Simulation summary

Q: What does optB88-vdW//r2SCAN+rVV10 give for the reaction triazole → C2H2N3* + H* (by C-H scission; triazole = 1,2,4-triazole) on clean molybdenum (110) surface (1.12 nm² of surface per supercell) (remark: r2SCAN+rVV10 missed its lab check on barriers)?
A: The activation energy from the adsorbed state is 0.84 eV and the ETS relative to the separated reactants is -1.20 eV.

Task: estimate the HSE06 result for P on Si's site in HfSiO4 (I41/amd) (charge -2, spin 1/2, about C1 symmetry, nucleus: P with 3 O at 1.66 to 1.80 Å and 1 Si at 2.44 Å, part of the defect and with the most spin) (remark: this charge is never the stable one; the isotropic part lacks core polarization).
Answer: ³¹P Fermi contact hyperfine constant 1876 MHz and dipolar ³¹P hyperfine coupling T (A∥ = A_iso + 2T) 188 MHz

Task: estimate the PBEsol + Landauer transport result for interstitial carbon at an asymmetric 22° grain boundary in hexagonal close-packed ruthenium, boundary planes (10 9̄ 1̄ 7)/(5 1̄1 6 7) (rank 9 among 101 sites, lowest MLIP energy first, solute density 0.84 nm⁻²) (remark: the same calculation in r2SCAN missed its lab check on pure metals' clean boundaries; it moved off that site as it relaxed).
Answer: segregation-induced change in GB specific resistance 0 fΩ m², areal resistance 0.667 fΩ m², 1 − T̄ for electrons incident from the (10 9̄ 1̄ 7) grain (T̄ = mean transmission probability) 50.7 %, 1 − T̄ for electrons incident from the (5 1̄1 6 7) grain (T̄ = mean transmission probability) 51.9 % and G/A (Landauer) 0.7691 ×10¹⁵ S/m²

Task: estimate the rev-vdW-DF2 on r2SCAN+rVV10 geometries result for one H2O molecule in Si-rich hydrogenated amorphous silicon nitride (a-SiN:H, 13 at.% H, Si₅₂N₅₆H₁₆ supercell) (one cell, at the bottleneck, ring composition Si8N6, d(center–nearest atom, pristine glass) = 1.73 Å, contact d_min = 1.19 Å (H···H)) (remark: not checked against measurements; the glass is a bond-switching model; for the intact gas, which may also react with the glass).
Answer: activation energy for permeation, from the gas phase to the top of the easiest path through the glass 4.20 eV and Ea for diffusion (highest transition state on the easiest route through the glass vs. the most stable site) 4.74 eV